Calculated properties

With DFT-r2SCAN, we obtain for the (101) surface of MoZn5 (Immm) an E_vac − EF of 4.75 eV.

Calculations on MgHf2N3 (P-3m1) with DFT-r2SCAN yield a ΔEf of -1.74 eV atom⁻¹.

With DFT-HSE06, we obtain for orthorhombic BiHoSe3 (Pnma) (remark: 4f levels left out) a calculated Eg^dir of 1.74 eV and a calculated Eg^SOC of 1.30 eV.

With DFT-r2SCAN, we obtain for Nb3Cd2N (P4132) a mean atomic volume of 15.7 A^3/atom.

With DFT-HSE06, we obtain for SrInAlSe4 (P4/nbm) a calculated VBM–CBM gap of 2.45 eV.

With DFT-r2SCAN, we obtain for triclinic CrSi15C8N32 (P1) (remark: the magnetic order is undecided) a net spin moment of 0.04 μB/atom.

Calculations on the (211) tetragonal Rh6VTi5 surface (P4/mmm) with DFT-r2SCAN yield a surface energy γ of 2.28 J m⁻².

With DFT-r2SCAN, we obtain for cubic ZrPd24Sr7O32 (Im-3) a bulk modulus B of 176 GPa.